Simulation summary

Formula	Case	Theory	Remark	ΔE‡ (from the adsorbed state) [eV]
α-cristobalite SiO2(101) with 4.9 Q3 silanols (single Si-OH) per nm²	reaction O-AlEt2* + O3 → O-AlEt(CH2CH2-OOOH)* (oxidant's insertion; following O-H* + AlEt3 → O-AlEt2* + C2H6; the grafted Al is bonded to one O and one OH of the surface), 1.63 nm² surface cell	ωB97M-V//r2SCAN+rVV10	not checked against measurements; a higher saddle may lie on the way; a lower path may exist; a spin crossing wasn't calculated; a structure isn't fully relaxed; an electron probably moves on adsorption; its electronic state is in doubt; one determinant describes ozone poorly; the surface has already gained unpaired spins	1.11